tetragonal ScRbF2Cl2 (space group #123) / evGW@r²SCAN / theoretical electronic band gap 10.34 eV
monoclinic WInO4F (space group #12), neutral O monovacancy (site 1 of 3), 42-atom supercell / HSE (remark: doubtful: the result may have an error that comes from the set-up or the analysis) / average outward relaxation of the first-neighbor shell around the defect -0.248 angstrom
orthorhombic CaSr2O3 (space group #70) / GGA-PBEsol / formation energy per atom -2.89 eV/atom
ZrNbRu2 (space group P4/mmm) / HSE / density of states within about 0.4 eV of the Fermi energy 0.679 states/eV per atom
triclinic Ni6Ir2Mn(001) slab (space group #2), d_slab = 5.4 Å / r²SCAN+rVV10 (remark: not the ground state) / density of states within about 0.2 eV of the Fermi energy 0.821 states/eV per atom / spin polarization ratio near the Fermi energy -28.02 % / largest on-site spin moment 3.500 Bohr magnetons
orthorhombic ZnFrI3(110) slab (space group #36), d_slab = 14.5 Å / GGA-PBEsol / ionization energy 5.44 eV
tetragonal CuPd6Nb (space group #123), neutral Pd monovacancy (next to 4 Nb and 8 Pd), 32-atom supercell, elemental reference states / rev-vdW-DF2 (remark: doubtful: it includes the strain energy of another functional's geometry) / energy of formation 1.71 eV
tetragonal AgPt2Mo(110) slab (space group #123), d_slab = 3.9 Å / r²SCAN / average nearest-neighbor distance 2.642 angstrom / film thickness t from the outermost nuclear positions 2.013 angstrom / minimum interatomic distance 2.578 angstrom